Computed values

- YZrZn2 [Fm-3m]: PBEsol atomic volume 19.7 Å3/atom
- (101) V5RhPt4 surface [P4/mmm], 10.6 Å thin film: r2SCAN (remark: doubtful: the cell, or its vacuum, may be too small for this result) surface formation energy 2.70 J/m2
- SrRhSn [P4/nmm], (100) surface, 13.4 Å film: r2SCAN surface formation energy 0.71 J/m2
- LiRhZn [Pm]: HSE06 mean density of states in a window of roughly ±0.4 eV centred on EF 0.288 states/eV per atom
- Sn3AsTe2 [I4/mmm], (110) surface, 12.1 Å film: HSE06 (remark: doubtful: it includes the strain energy of another functional's geometry) surface formation energy 0.15 J/m2
- Fe4S2TeSe [P4mm]: r2SCAN+D3(BJ) atomic volume 17.9 Å3/atom
- CaBiO2Cl [P21/m], (010) surface, 6.1 Å film: r2SCAN surface formation energy 0.64 J/m2
- NiAg2Al3 [P-6m2], neutral Al self-interstitial (Al_i), supercell of 24 atoms: MVS mean density of states in a window of roughly ±0.4 eV centred on EF 0.306 states/eV per atom
- (110) Co4NiIn5 surface [P4/mmm], 6.5 Å thin film: HSE06 net magnetic moment μ 0.72 μB per atom
- Sc5SiTe4 [I4/m], (100) surface, 18.2 Å film: HSE06 (remark: doubtful: it includes the strain energy of another functional's geometry) surface formation energy 0.82 J/m2
- Mn4Co8Zn3In [Pm-3m]: r2SCAN (remark: doubtful) ΔEf 0.01 eV per atom
- (100) Mo2RuNi surface [I4/mmm], 7.6 Å thin film: HISS mean density of states in a window of roughly ±0.2 eV centred on EF 0.583 states/eV per atom
- Mn2Zr3S8 [C2/m]: GAM maximum site-projected spin moment 4.462 Bohr magnetons
- LaTl2P2S7 [C2/m], Zn on the Tl site (Zn_Tl) (3-fold site), dopant: Zn, 25%: AM05 calculated largest gap near EF 1.406 eV, calculated gap between the highest occupied and lowest unoccupied levels 0.000 eV
- Ga5AlAs5Sb [Pm], neutral Ga self-interstitial (Ga_i), supercell of 24 atoms: vdW-DF2 calculated gap between the highest occupied and lowest unoccupied levels 0.000 eV
- (001) RbAu2PSe4 surface [I222], 13.1 Å thin film: HSE06 surface formation energy 0.10 J/m2
- Gd3CoAlS7 [P6_3]: r2SCAN maximum site-projected spin moment 6.774 Bohr magnetons
- Mg2FeO4 [I4_1/amd], neutral N interstitial (N_i), supercell of 28 atoms: r2SCAN maximum host-atom displacement Δr_max 1.389 Å
- La3Ni2N3P2 [I4/mmm]: SG4 mean density of states in a window of roughly ±0.4 eV centred on EF 0.315 states/eV per atom
- HfRuPtSi2 [I-4m2]: HISS mean density of states in a window of roughly ±0.4 eV centred on EF 0.262 states/eV per atom
- Sc2IrBiO8 [Cmmm], neutral vacancy on the O sublattice (V_O) (next to 1 Bi, 1 Ir and 1 Sc), supercell of 24 atoms: r2SCAN (remark: not the ground state) maximum site-projected spin moment 0.948 Bohr magnetons
- Ta4AuC2As [P-6m2]: r2SCAN calculated Eg 0.00 eV
- Sc12GaAl3 [P4/mmm], neutral Sc self-interstitial (Sc_i), supercell of 32 atoms: optPBE-vdW mean density of states in a window of roughly ±0.4 eV centred on EF 1.239 states/eV per atom
- (010) MgCd2O3 surface [Cc], 15.6 Å thin film: r2SCAN+rVV10 calculated Eg (direct) 1.258 eV